Al3GaP4 (P-43m, No. 215), neutral aluminum antisite on the phosphorus site, 32-site supercell, all Δμ = 0 relative to the elemental phases / MACE-MPA-0 (machine-learned potential) / defect formation energy 2.8 eV
Ga2AlPAs2 (I-4m2, No. 119), neutral aluminum antisite on the gallium site, 30-site supercell, all Δμ = 0 relative to the elemental phases / PET-MAD-S 1.6+D3(BJ) (machine-learned potential) / defect formation energy -0.4 eV
In2SbAs (P-4m2, No. 115), neutral indium monovacancy, 32-site supercell, all Δμ = 0 relative to the elemental phases / PET-OMAD-S (machine-learned potential) / defect formation energy 2.3 eV
InGaTe2 (P-6m2, No. 187), neutral indium antisite on the tellurium site (next to 3 Ga), 32-site supercell, all Δμ = 0 relative to the elemental phases / DFT-LDA (remark: doubtful: it includes the strain energy of another functional's geometry) / defect formation energy 1.9 eV
MoReS2Se2 (P1, No. 1), neutral sulfur self-interstitial, 24-site supercell, all Δμ = 0 relative to the elemental phases / PBE+D3(BJ) (remark: doubtful: the cells may differ in a second way, such as a distortion that only some of them made, so their differences needn't come from the stated change) / defect formation energy 2.4 eV
matlockite-type BaFCl (P4/nmm, No. 129), neutral chlorine monovacancy, 24-site supercell, all Δμ = 0 relative to the elemental phases / r²SCAN / defect formation energy 4.9 eV
Ag9Ga2Sn (P-3, No. 147), neutral oxygen interstitial, 36-site supercell, all Δμ = 0 relative to the elemental phases / MACE-MPA-0 (machine-learned potential) / defect formation energy -0.9 eV
EuGe2-type barium disilicide, neutral barium self-interstitial, Si-rich limit, 54-atom supercell / r²SCAN / defect formation energy 5.4 eV